Task: estimate the RPBE//rev-vdW-DF2 result for CH3N(CH3)CH2CHNCH2_ads → CH3N(CH3)CH2CHNCH_ads + H_ads on aluminum-terminated NiAl(100) (remark: not checked against measurements).
Answer: ΔEr (each adsorbed species calculated separately) -0.02 eV

Q: What does RPBE//rev-vdW-DF2 give for SiCl4 adsorbed on Si-terminated NiSi2(111) precovered with 7.8 CO per nm² (1.15 nm² cell) (remark: the same calculation in rev-vdW-DF2 missed its lab check on clean surfaces; an adsorbed state may be short-lived; the layer has a lower arrangement that the search missed; the layer is metastable)?
A: The chemisorption or physisorption energy (negative if bound) is 0.40 eV and the change in adsorption energy relative to the clean surface (positive = weaker binding) is 0.17 eV.

Task: estimate the HSE06 ΔSCF on r2SCAN+rVV10 geometries result for a C atom (in CH3Ga; bonded to 3 H and Ga) of reacted GaMe3 (split into CH3Ga (on Ga and N) and 2 × CH3 (on Ga)) on clean GaN(10-10) surface (surface concentration Γ = 1.01 nm⁻²) (remark: not checked against measurements; other products may be lower).
Answer: shift in carbon 1s binding energy from that of carbon bonded to 3 H and Ga in trimethylgallium vapour 0.18 eV

Task: estimate the DFT (LDA) result for hexagonal wurtzite ZnO with 8.33% anion-site S doping (zero stress, Zn48O44S4 supercell, lowest-energy unconstrained polarization switching path found for 48 formula units) (remark: not checked against measurements).
Answer: energy barrier to polarisation reversal, ΔEb 67.0 meV per formula unit

Q: What does r2SCAN+rVV10 give for the etch step (*C)2CH2 + H(g) → (*C)CH3 + *C• (H• breaking the C-C back bond; once the site has reacted with 1 H2) on C(100)-(2×1):H diamond, singly H-terminated dimer atoms (simulation cell with a 1.01 nm² cross-section parallel to the surface) (remark: not checked against measurements)?
A: The initial-state adsorption energy E_ads (negative values indicate binding) is -0.09 eV and the energy of reaction, separated reactants to product is -0.14 eV.

Task: estimate the LAK on r2SCAN geometries result for a Zn atom (bonded to 4 O; 3.62 Å from the defect) at interstitial H (charge -1; as a hydroxyl; nearest metals Zn at 2.6 Å, Zn at 2.7 Å, Zn at 2.9 Å, Ga at 3.0 Å and In at 3.2 Å) in amorphous In-Ga-Zn-O (In:Ga:Zn = 1:3:6) (remark: such values missed their lab check; a learned potential made the glass; it may ionize in a larger cell; metals trap two of the electrons, and in HSE06 such forms are almost never as stable as charge +1).
Answer: electric quadrupole interaction constant C_Q(⁶⁷Zn) 10.9 MHz

Task: estimate the B3LYP-D4/C-PCM result for the Si(OH)3-NHSiH3 Si3N4 model cluster at the second transition state of its Si-N bond hydrolysis in pure water (4 further explicit waters, in pure water, associative path; at this point: H transfer).
Answer: Si–N(leaving group) distance 1.973 Å and magnitude of the imaginary wavenumber 764 cm^-1

Q: What does DFT-r2SCAN give for an extra Ge atom in amorphous W2C (relaxed from the largest voids, mean over sites) (remark: this method missed its lab check; a learned potential made the glass; an estimate, as the glass settled further at some sites; single hops understate the barrier to diffusion)?
A: The dissolution energy at the saddle point of the lowest-barrier hop, relative to bulk Ge is 3.44 eV.

Task: estimate the DFT-r2SCAN result for one nitrogen atom introduced into the amorphous W36Si14N50 structure (mean over sampled cells, zero-point vibrations neglected) (remark: not checked against measurements; the glass itself settled at a site, which makes this unsure; a learned potential made the glass).
Answer: dissolution energy per atom from gaseous N2 at the most stable site -1.56 eV

Task: estimate the DFT-r2SCAN result for interstitial Re diffusion in TiAlN2 (space group I4_1/amd, tetragonal) (ordered alloy).
Answer: Bader charge on Re at the saddle point 0.11 e, local magnetic moment on Re in the transition state 0 μB, transition-state relaxation volume 26.1 Å^3, shortest Re-N interatomic distance at the saddle point 1.95 Å, shortest Re-Al interatomic distance at the saddle point 2.08 Å and shortest Re-Ti interatomic distance at the saddle point 2.20 Å

Task: estimate the r2SCAN ΔSCF on r2SCAN+rVV10 geometries result for a C atom (in C4H11OSi; bonded to 3 H and Si; one of 2 alike) of the adsorbed product of the step O-H* + SiMe3(OEt) → O-SiMe2(OEt)* + CH4 on amorphous SiO2 surface with OH at an areal density of 4.1 nm⁻² (surface concentration Γ = 0.69 nm⁻²) (remark: not checked against measurements; one small patch, and a learned potential made the glass; the surface is metastable, as it has a lower form; the product may have lower forms).
Answer: core-level C 1s binding-energy shift (relative to C bonded to 3 H and Si in gaseous SiMe3(OEt)) 0.08 eV

Q: What does TASK give for In_As near the HfO2/In-terminated InAs(001) interface (5.0 Å into the InAs from interface 2, the lower cation-terminated (001) face of InAs against HfO2, at a site bonded to 4 In) (remark: one site in one model; includes a wider rearrangement of the stack; the same calculation in HSE06 missed its lab check)?
A: The defect effective U parameter centered on charge state +2 is 0.21 eV.